Simulation summary

TiNbRu2 intermetallic (P4/mmm), Ru-site Au (Au_Ru), 1 of 16 replaced by r²SCAN -> ΔE_sub 1.26 eV
Bi5SbSe9, 2D form by HSE06+D3(BJ) -> VBM depth below vacuum 6.14 eV
scandium copper gallium oxide ScCu2GaO4 (P-3m1) by MACE-MPA-0 (machine-learned potential) -> volume 12.4 A^3/atom
(100) Cd5S4Se surface (Imm2), slab thickness = 4.2 Å by GGA-PBEsol -> VBM depth below vacuum 5.92 eV
CaCdSi2O6 (C2/c), neutral missing Cd atom (v_Cd), 40-atom simulation cell, with respect to the elemental phases by GGA-PBEsol -> E_f 5.58 eV
(110) cubic aluminum phosphide surface, slab thickness = 15.6 Å by r2SCAN+rVV10 (remark: doubtful: it includes the strain energy of another functional's geometry) -> E_surf 1.17 J/m²
(110) B2 potassium chloride surface (Pm-3m), slab thickness = 15.9 Å by GGA-PBEsol -> E_vac − E_CBM 1.16 eV; vs experiment: KCl (Fm-3m): electron affinity = 0.4 eV
MgSnAs2 (R3m), neutral H interstitial, 28-atom cell, from the pure elements by GGA-PBE -> E_f 0.52 eV